First-principles data

compound & space group & system & method & result \\
\hline
LiBiV2O7 & C2 & +0.8% [001] uniaxial strain & MACE-MPA-0 (machine-learned potential) & strain energy Es 0.193 meV per atom; axial stress under uniaxial loading (tensile positive) 0.529 GPa \\
ordered Mg0.5Hg0.5S & P-4m2 & cell parameters taken from CdHgS2 & DFT (PBEsol) & directionally averaged hole effective mass (harmonic mean) 0.327 mₑ; Voigt–Reuss–Hill shear modulus 18.30 GPa; Young's modulus (Voigt–Reuss–Hill average) 48.58 GPa; C11 78.73 GPa; C12 24.30 GPa \\